Compound & Case & Functional & Remark & Result \\
\hline
a-SiO$_2$ with a surface OH coverage of 4.1 per nm² & reaction O-H* + MoO2Cl2 → O-MoO2Cl* + HCl at a full inhibitor layer of aniline (bound by aniline + OH* → C6H6N* + H2O; 3.4 per nm²), less one molecule per cell,, 1.45 nm² supercell, gas pressure 10 Pa & transition-state theory on r2SCAN+rVV10 & not checked against measurements; one patch of a glass that a learned potential made; the slab has a lower form; with estimated vibrations & lg(r$_{net}$ / s⁻¹) per site, competing pathways excluded, T = 250 °C -3.4; lg(r$_{net}$ / s⁻¹) per site, competing pathways excluded, T = 400 °C -2.7; lg(r$_{net}$ / s⁻¹) per site, competing pathways excluded, T = 550 °C -2.2 \\
NH$_2$/NH-terminated amorphous Si$_3$N$_4$ (4.3 NH$_2$/nm², 4.3 NH/nm²) & reaction N-H* + Ru(EtCp)2 → N-Ru(EtCp)* + EtCpH (Ru(EtCp)2 = bis(ethylcyclopentadienyl)ruthenium) at a full inhibitor layer of 1,2,4-triazole (bound by triazole + NH2* → C2H2N3* + NH3; 3.4 per nm²), 1.16 nm² supercell, gas pressure 10 Pa & transition-state theory on r2SCAN+rVV10 & not checked against measurements; its edge-sharing tetrahedra may be unusually reactive; one patch of a glass that a learned potential made; the slab has a lower form; with estimated vibrations & lg(r$_{net}$ / s⁻¹) per site, competing pathways excluded, T = 150 °C -28.8; lg(r$_{net}$ / s⁻¹) per site, competing pathways excluded, T = 250 °C -23.6; lg(r$_{net}$ / s⁻¹) per site, competing pathways excluded, T = 350 °C -20.0 \\
Cu$_2$O(100) with 5.6 bridging OH/nm² (model of native copper oxide) & reaction CoCp(CO)2 → C7H4CoO2* + H* (by C-H scission; CoCp(CO)2 = dicarbonyl(cyclopentadienyl)cobalt), 1.43 nm² supercell, gas pressure 10 Pa & transition-state theory on rev-vdW-DF2//r2SCAN+rVV10 & this method missed its lab check on sticking probabilities; a by-product's leaving isn't counted; the product can fall back, so it assumes a further step that takes 1 s; with estimated vibrations & lg(r$_{net}$ / s⁻¹) per site, competing pathways excluded, T = 150 °C -8.4; lg(r$_{net}$ / s⁻¹) per site, competing pathways excluded, T = 250 °C -7.1; lg(r$_{net}$ / s⁻¹) per site, competing pathways excluded, T = 350 °C -7.8; lg(r$_{net}$ / s⁻¹) per site, competing pathways excluded, T = 450 °C -8.6 \\
amorphous Si$_2$N$_2$O functionalized with NH$_2$ at 1.7/nm², OH at 3.4/nm² and NH at 3.4/nm² & reaction O-H* + PCl3 → O-PCl2* + HCl, 1.18 nm² supercell, gas pressure 10 Pa & transition-state theory on HSE06-D3(BJ)//r2SCAN+rVV10 & r2SCAN+rVV10 missed its lab check on sticking probabilities; its edge-sharing tetrahedra may be unusually reactive; one patch of a glass that a learned potential made; the adsorbed by-product has given its proton to another atom; the slab has a lower form; with estimated vibrations & lg(r$_{net}$ / s⁻¹) per site, competing pathways excluded, T = 150 °C -7.3; lg(r$_{net}$ / s⁻¹) per site, competing pathways excluded, T = 250 °C -6.1; lg(r$_{net}$ / s⁻¹) per site, competing pathways excluded, T = 350 °C -5.3; lg(r$_{net}$ / s⁻¹) per site, competing pathways excluded, T = 450 °C -4.7 \\
a-Al$_2$O$_3$ with a surface OH coverage of 7.2 per nm² & reaction O-H* + AlMe3 → O-AlMe2* + CH4 (AlMe3 = trimethylaluminium) at a full inhibitor layer of aniline (bound by aniline + OH* → C6H6N* + H2O; 4.5 per nm²), 1.11 nm² supercell, gas pressure 10 Pa & transition-state theory on ωB97M-V//r2SCAN+rVV10 & not checked against measurements; one patch of a glass that a learned potential made; the slab has a lower form; with estimated vibrations & lg(r$_{net}$ / s⁻¹) per site, competing pathways excluded, T = 150 °C -8.7; lg(r$_{net}$ / s⁻¹) per site, competing pathways excluded, T = 250 °C -7.7; lg(r$_{net}$ / s⁻¹) per site, competing pathways excluded, T = 350 °C -7.0 \\
clean Ru(0001) surface & reaction Ru(dmbd)(CO)3 → Ru(dmbd)(CO)2* + CO* (Ru(dmbd)(CO)3 = tricarbonyl(2,3-dimethylbutadiene)ruthenium) at a full inhibitor layer of aniline (bound by aniline → C6H6N* + ½ H2; 1.9 per nm²), less one molecule per cell,, 1.57 nm² supercell, gas pressure 10 Pa & transition-state theory on r2SCAN+rVV10 & not checked against measurements; an upper limit; with estimated vibrations & lg(r$_{net}$ / s⁻¹) per site, competing pathways excluded, T = 150 °C 4.2; lg(r$_{net}$ / s⁻¹) per site, competing pathways excluded, T = 250 °C 4.1; lg(r$_{net}$ / s⁻¹) per site, competing pathways excluded, T = 350 °C 4.1 \\
bare Mo(110) & reaction C4H10N* → C4H9* + HN* at a full inhibitor layer of butylamine (bound by BuNH2 → C4H10N* + ½ H2; 5.9 per nm²), 1.54 nm² cell & transition-state theory on r2SCAN+rVV10 & this method missed its lab check on layers' densities and losses; the loss may only thin the layer; the product can fall back, so it assumes a further step that takes 1 s; the products may lie far above their lowest places; with estimated vibrations & lg(r$_{net}$ / s⁻¹) per site, competing pathways excluded, T = 150 °C -1.7; lg(r$_{net}$ / s⁻¹) per site, competing pathways excluded, T = 250 °C 1.2; lg(r$_{net}$ / s⁻¹) per site, competing pathways excluded, T = 350 °C 3.0; lg(r$_{net}$ / s⁻¹) per site, competing pathways excluded, T = 450 °C 2.9 \\
bare Cu(111) & reaction HfCl4 → HfCl3* + Cl* at a full inhibitor layer of pyridine (bound by pyridine → C5H4N* + ½ H2; 4.7 per nm²), less one molecule per cell,, 1.48 nm² cell, gas at 10 Pa & transition-state theory on rev-vdW-DF2//r2SCAN+rVV10 & not checked against measurements; from a constrained structure, not a true saddle; the inhibitors move aside, over an unknown barrier; the product can fall back, so it assumes a further step that takes 1 s; the top may be a constrained point on the way into the layer; with estimated vibrations & lg(r$_{net}$ / s⁻¹) per site, competing pathways excluded, T = 150 °C -9.0; lg(r$_{net}$ / s⁻¹) per site, competing pathways excluded, T = 250 °C -9.6; lg(r$_{net}$ / s⁻¹) per site, competing pathways excluded, T = 350 °C -10.0 \\
clean W(110) surface & reaction HfCp(NMe2)3 → Hf(C5H5)(NMe2)2* + NMe2* (HfCp(NMe2)3 = (cyclopentadienyl)tris(dimethylamido)hafnium) at a full inhibitor layer of ethanol (bound by EtOH → C2H5O* + ½ H2; 6.7 per nm²), less one molecule per cell,, 1.48 nm² supercell, gas pressure 10 Pa & transition-state theory on rev-vdW-DF2//r2SCAN+rVV10 & not checked against measurements; a higher saddle may lie on the way; a product has no bond to the surface, and might desorb; an unconfirmed saddle; its electronic state is in doubt; the product can fall back, so it assumes a further step that takes 1 s; the reference layer relaxed to a lower form; with estimated vibrations & lg(r$_{net}$ / s⁻¹) per site, competing pathways excluded, T = 150 °C -40.7; lg(r$_{net}$ / s⁻¹) per site, competing pathways excluded, T = 250 °C -34.4; lg(r$_{net}$ / s⁻¹) per site, competing pathways excluded, T = 350 °C -31.4 \\
amorphous HfO2 with 6.7 OH per nm² & reaction HfCp2Me2 → Hf(C5H5)2Me* + Me* (HfCp2Me2 = bis(cyclopentadienyl)dimethylhafnium), 1.19 nm² cell, gas at 10 Pa & transition-state theory on rev-vdW-DF2//r2SCAN+rVV10 & this method missed its lab check on sticking probabilities; a lower path may exist; one patch of a glass that a learned potential made; the product can fall back, so it assumes a further step that takes 1 s; with estimated vibrations & lg(r$_{net}$ / s⁻¹) per site, competing pathways excluded, T = 150 °C -8.1; lg(r$_{net}$ / s⁻¹) per site, competing pathways excluded, T = 250 °C -9.1; lg(r$_{net}$ / s⁻¹) per site, competing pathways excluded, T = 350 °C -10.2; lg(r$_{net}$ / s⁻¹) per site, competing pathways excluded, T = 450 °C -11.0 \\
amorphous MoO3 with 4.1 OH per nm² (a model of molybdenum's native oxide) & reaction O-H* + HfCpCl3 → O-Hf(C5H5)Cl2* + HCl (HfCpCl3 = trichloro(cyclopentadienyl)hafnium), 1.46 nm² cell, gas at 10 Pa & transition-state theory on HSE06-D3(BJ)//r2SCAN+rVV10 & r2SCAN+rVV10 missed its lab check on sticking probabilities; one patch of a glass that a learned potential made & lg(r$_{net}$ / s⁻¹) per site, competing pathways excluded, T = 150 °C 0.6; lg(r$_{net}$ / s⁻¹) per site, competing pathways excluded, T = 250 °C 0.7; lg(r$_{net}$ / s⁻¹) per site, competing pathways excluded, T = 350 °C 0.7; lg(r$_{net}$ / s⁻¹) per site, competing pathways excluded, T = 450 °C 0.5 \\
hydroxylated monoclinic ZrO$_2$($\bar{1}$11) with 4.5 bridging OH nm⁻² & reaction O-H* + MoO2Cl2 → O-MoO2Cl* + HCl at a full inhibitor layer of bis(dimethylamino)dimethylsilane (bound by SiMe2(NMe2)2 + H* → SiC4H12N* + C2H7N; 2.3 per nm²), less one molecule per cell,, 1.33 nm² supercell, gas pressure 10 Pa & transition-state theory on optB88-vdW//r2SCAN+rVV10 & not checked against measurements; from a constrained structure, not a true saddle; the true top may be higher; with estimated vibrations & lg(r$_{net}$ / s⁻¹) per site, competing pathways excluded, T = 250 °C 4.2; lg(r$_{net}$ / s⁻¹) per site, competing pathways excluded, T = 400 °C 4.2; lg(r$_{net}$ / s⁻¹) per site, competing pathways excluded, T = 550 °C 4.1 \\
wurtzite-structure (B4) CoO(0001) with 5.7 bridging OH per nm², standing in for the native oxide of cobalt & reaction [C5H7O2]* + Ru(EtCp)2 → EtCp* + [C5H7O2]Ru(EtCp)* (Ru(EtCp)2 = bis(ethylcyclopentadienyl)ruthenium) at a full inhibitor layer of acetylacetone (enol) (bound by Hacac + OH* → C5H7O2* + H2O; 2.8 per nm²), 1.40 nm² supercell, gas pressure 10 Pa & transition-state theory on r2SCAN+rVV10 & not checked against measurements; a structure isn't fully relaxed; from a constrained structure, not a true saddle; the final products' energy is unknown; with estimated vibrations & lg(r$_{net}$ / s⁻¹) per site, competing pathways excluded, T = 150 °C -70.0; lg(r$_{net}$ / s⁻¹) per site, competing pathways excluded, T = 250 °C -56.8; lg(r$_{net}$ / s⁻¹) per site, competing pathways excluded, T = 350 °C -47.8 \\
bare TiN(100) & reaction [C4H7O]* + Ru(PhEt)(Et-chd) → [C4H7O]Ru(PhEt)* + Et-chd (Ru(PhEt)(Et-chd) = (1-ethyl-1,4-cyclohexadiene)(ethylbenzene)ruthenium) at a full inhibitor layer of butanal (bound by butanal → C4H7O* + ½ H2; 5.6 per nm²), less one molecule per cell,, 1.78 nm² cell, gas at 10 Pa & transition-state theory on rev-vdW-DF2//r2SCAN+rVV10 & not checked against measurements; from a constrained structure, not a true saddle; the separated products may be too high; the true top may be higher; with estimated vibrations & lg(r$_{net}$ / s⁻¹) per site, competing pathways excluded, T = 150 °C -31.5; lg(r$_{net}$ / s⁻¹) per site, competing pathways excluded, T = 250 °C -25.8; lg(r$_{net}$ / s⁻¹) per site, competing pathways excluded, T = 350 °C -21.8 \\